DFT results

With HSE, we obtain for CsVF3 in P63/mmc a calculated energy band gap of 3.6 eV. With r²SCAN, we obtain for CrZr4O8 (chromium zirconium oxide) in #18 a net magnetization of 0.0 μ_B/atom. Calculations on CaIn3Ge4 (calcium indium germanide) in #164 with r²SCAN yield a ρ of 5.58 g/cm^3, a formation energy with respect to competing phases of 66 meV/atom, a cohesive energy per atom of 3.26 eV per atom and a DOS at the Fermi level of 0.13 per eV per atom. With r²SCAN, we obtain for W3SiN5 in C2/m a heat of formation of -0.7 eV per atom. With r²SCAN, we obtain for SrAgNbO4 (strontium silver niobium oxide) in #9 a mean atomic volume of 15 Å³ per atom. Calculations on Ti3AuSb5 (titanium gold antimonide) in #12 with r2SCAN+rVV10 yield a calculated energy band gap of 0.0 eV. Calculations on BaLa2MnO6 (barium lanthanum manganese oxide) in #71 with r2SCAN+U yield a heat of formation of -3.1 eV per atom. With r2SCAN+U, we obtain for iron(III) fluoride in #11 a ρ of 3.39 g/cm^3 and a formation energy with respect to competing phases of 8 meV/atom. Experiment gives FeF3 (R-3c) a density of 3.52 g/cm³ (293 K). With r2SCAN+rVV10, we obtain for MgZrAs2Se6 in #26 a net magnetization of 0.0 μ_B/atom. Calculations on NiGe4 (nickel germanide) in #25 with r²SCAN yield a ρ of 6.03 g/cm^3, a formation energy with respect to competing phases of 55 meV/atom, a cohesive energy per atom of 4.08 eV per atom and a DOS at the Fermi level of 0.19 per eV per atom. With r²SCAN, we obtain for BiGa2OF7(103) surface in #44 an E_surf of 0.5 J m-2. Calculations on calcium stannate in #148 with AFQMC on cohesion (against r2SCAN) yield a ΔE_coh (AFQMC − DFT) of -0.05 eV per atom.